Within PET-OMat-S (machine-learned potential), Al₅Cu₂Ru in #187 (remark: without LO-TO splitting) is found to have a highest zone-center phonon frequency of 297 cm-1.

Ge3Sn3Si2 in Cm was studied in HSE06, where its volume equals 26 Å³/atom.

Within LDA, Fe₁₀Ga₅Si in #71 is found to have a net magnetic moment of 1.0 μB/atom.

Within PET-MAD-S 1.6 (machine-learned potential), RaSrSTe in Cm is found to have a formation energy of -2.1 eV/atom.

NiPdCu4Zn6 in I4/mmm was studied in HISS, where its density of states within about 0.4 eV of the Fermi level equals 0.247 states/eV per atom.

PdCu4Ag2In2 in C2/m was studied in PBEsol, where its bulk modulus equals 130 GPa.

AgAlCdTe₃ in #8 (+1.6% biaxial strain parallel to (001)) was studied in MS0, where its mean electron effective mass equals 0.11 m_e.

FeGaNiTi in #216 was studied in PET-OMat-S (machine-learned potential) (remark: not the ground state), where its bulk modulus equals 168 GPa.